zinc-blende ZnSe [F-43m, #216], Be-for-Zn substitution, at the chemical-potential limit giving the lowest formation energy, Δμ(Be) = -0.17 eV, Δμ(Zn) = 0 eV (elemental references)
functional: r²SCAN with HSE06 band edges
remark: not checked against measurements
formation energy with Fermi level at valence band top (charge 0): 0.17 eV
formation energy with Fermi level in mid gap: 0.17 eV

monoclinic hafnium oxide, Re-for-Hf substitution, μ$_i$ = μ$_i$(pure element) for every species
functional: HSE06
remark: an unsure finite-size correction; a hybrid suits this metal reservoir poorly; not checked against measurements
formation energy with Fermi level at valence band top (charge -5): 32.68 eV